First-principles data

YNiAl4 in Cmcm, temperature: 300 by Boltzmann equation in PET-MAD, on a structure that the potential relaxed and DFT didn't -> mean relative phonon linewidth at room temperature (BTE, machine-learning potential) 0.99 %, κ_C/(κ_P + κ_C) at room temperature (phonon BTE, ML potential) 3.24 %, Γ_4ph/Γ_total of heat-carrying modes (300 K, BTE, ML potential) 5.0 %, phonon mean free path at which the normalized cumulative κ_L reaches 0.5 (BTE with an MLFF, T = 300 K) 31.9 nm
BaCaMgBi2 in Cmc2_1, #36 by r2SCAN+rVV10 -> ΔH_f -1.0 eV per atom
MgAg6Sn in Pmm2, #25 by r²SCAN -> calculated electronic band gap 0.0 eV
Gd3GaO6 in Cmc2_1, #36 by harmonic phonons in HSE06 (as a correction to r2SCAN's, with PBEsol's Born charges) -> 1D u_rms (Ga, 298 K, HSE06) 0.067 Å, centroid of the Ga partial vibrational density of states (VDOS) in HSE06 253 cm^-1
YNiGe in Pnma by r²SCAN -> net spin moment 0.0 μB per atom
NbSiO4 in Pmmn by HSE06 -> calculated electronic band gap 1.9 eV
TbCuSb2 in P4/nmm by r²SCAN -> bulk modulus K 77 GPa
MnB4 in Pnnm by Meep, on r2SCAN -> WGP extinction ratio at 365 nm 38.9 dB, pass-axis transmittance of the wire grid at 365 nm 62 %
EuIr2Si2 (104) surface in I4/mmm, #139 by r²SCAN -> γ_surf 1.7 J/m²
monoclinic germanium arsenide by G₀W₀@HSE06 with spin-orbit coupling -> E_inv (G0W0, negative for inverted bands) 1.17 eV, G0W0 class margin 1.17 eV
Ba2ErV3O11 in P2_1/c, #14 by r2SCAN+U (remark: 4f moments left out) -> net spin moment 0.0 μB per atom
La2Ga2Pb3 in C2/m, #12 by r²SCAN -> net spin moment 0.0 μB per atom